Simulation summary

crystal, case, method, remark, "dopant or impurity segregation energy, bulk Mo substitutional site as zero (negative if trapped) [eV]"
aluminum at the Σ13 (510)[001] symmetric tilt boundary of body-centered cubic Mo, "substituting on the most compressed Mo site, one solute atom per 0.76 nm²", DFT-r2SCAN, this method missed its lab check, -0.21